Simulation summary

* amorphous Co₈₈Zr₁₂ alloy: DFT-r2SCAN (remark: a learned potential made the glass) ρ 8.534 g/cm^3, mean coordination 12.5, average bond length 2.592 angstrom, energy of formation 0.00803 eV atom⁻¹
* amorphous 57HfO₂·23TiO₂·20MgO: r2SCAN+rVV10 (remark: a learned potential made the glass) ρ 7.288 g/cm^3, Young modulus 136 GPa, mean cation coordination number 5.93, average bond length 2.055 angstrom, energy of formation -3.51 eV atom⁻¹
* a-Ge₁₆P₁₅Te₃₄Se₃₅: DFT-r2SCAN (remark: a learned potential made the glass) static dielectric constant ε_0 13.9
* amorphous Si oxynitride with 71% N: r2SCAN with HSE06's shift (remark: a learned potential made the glass) calculated E_Tauc 4.92 eV, index of refraction at 633 nm 1.897
* amorphous 66.7SiO₂·22La₂O₃·11.3B₂O₃: r2SCAN with HSE06's shift (remark: a learned potential made the glass) index of refraction at 633 nm 1.703
* amorphous 30.3Al₂O₃·50.2SiO₂·19.5Y₂O₃: DFT-r2SCAN (remark: a learned potential made the glass) calculated E_g including tail states 4.71 eV
* amorphous Si28Ge23S25Se24: r2SCAN+rVV10 (remark: a learned potential made the glass) ρ 3.251 g/cm^3, Young modulus 29.6 GPa, mean coordination 3.02, average bond length 2.318 angstrom, energy of formation -0.266 eV atom⁻¹
* amorphous Si79Al13P8 oxide: r2SCAN+rVV10 (remark: a learned potential made the glass) ρ 2.331 g/cm^3, Young modulus 71.6 GPa, mean cation coordination number 4.00, average bond length 1.629 angstrom, energy of formation -2.93 eV atom⁻¹
* a-Al₀.₅Si₀.₅O₁.₅₇₂N₀.₁₁₈: DFT-r2SCAN (remark: a learned potential made the glass) static dielectric constant ε_0 6.24
* amorphous Zn52Ge30Si18 oxide: DFT-r2SCAN (remark: a learned potential made the glass) static dielectric constant ε_0 9.88
* amorphous Hf52Al48 oxide: r2SCAN with HSE06's shift (remark: a learned potential made the glass) calculated E_Tauc 5.87 eV, index of refraction at 633 nm 1.926
* amorphous 69ZnO·19WO₃·12GeO₂: r2SCAN+rVV10 (remark: a learned potential made the glass) ρ 5.825 g/cm^3, Young modulus 70.8 GPa, mean cation coordination number 4.46, average bond length 1.931 angstrom, energy of formation -1.82 eV atom⁻¹
* amorphous Mg55Al35Ti10 oxide: DFT-HSE06 (remark: a learned potential made the glass) calculated E_g including tail states 4.77 eV
* amorphous Ge26Te50Se24: r2SCAN with HSE06's shift (remark: a learned potential made the glass; this method failed a lab check: Tauc gap, between like materials) calculated E_Tauc 0.860 eV
* a-Ge₃₂Te₅₀Se₁₃S₅: DFT-r2SCAN (remark: a learned potential made the glass) static dielectric constant ε_0 22.3
* amorphous Co₄₄Fe₃₀Zr₁₉Ta₇ alloy: DFT-r2SCAN (remark: a learned potential made the glass) ρ 8.742 g/cm^3, mean coordination 12.4, average bond length 2.697 angstrom, energy of formation -0.000492 eV atom⁻¹